Calculated properties

crystal & system & theory & r_In–C (breaking bond) [Å] & Mayer bond order (MBO) of the In–C bond being broken & r_H–O (breaking bond) [Å] & Mayer bond order (MBO) of the H–O bond being broken & r_In–O (forming bond) [Å] & Mayer bond order of the forming In-O bond \\
\hline
the transition state of the gas-phase protolysis In(CH3)3 + CH3CH2OH → In(CH3CH2O)(CH3)2 + CH4 & singlet path & ωB97X-D3(BJ) & 2.42 & 0.53 & 1.22 & 0.45 & 2.21 & 0.41 \\